Simulation summary

Formula & System & Functional & Remark & Result \\
\hline
sapphire (aluminum(III) oxide) & Rh interstitial (Rh_i), charge 0, spin 1/2, about C1 symmetry, nucleus: O with 4 Al at 1.89 to 2.01 Å and 1 Rh at 2.41 Å, 2.41 Å from the atom with the most spin & DD-PBE0 on HSE06 geometries & - & isotropic hyperfine interaction with the oxygen-17 nucleus -43.4 MHz; anisotropic ¹⁷O hyperfine coupling constant b (A∥ = a + 2b) -7.36 MHz; integrated spin magnetization in the atom's Voronoi volume 0.046 electrons \\
ferroelectric orthorhombic hafnium(IV) oxide & Si incorporated on the Hf sublattice adjacent to Al incorporated on the Hf sublattice (Si_Hf–Al_Hf), charge 0, spin 1/2, about C1 symmetry, nucleus: O with 1 Al at 1.89 Å and 2 Hf at 2.07 to 2.20 Å, 2.38 Å from the atom with the most spin & DD-PBE0 on HSE06 geometries & a lower, rearranged state exists; the electron may be partly the host's own & isotropic hyperfine interaction with the oxygen-17 nucleus -31.3 MHz; anisotropic ¹⁷O hyperfine coupling constant b (A∥ = a + 2b) -29.0 MHz; ¹⁷O CQ -1.30 MHz; integrated spin magnetization in the atom's Voronoi volume 0.172 electrons \\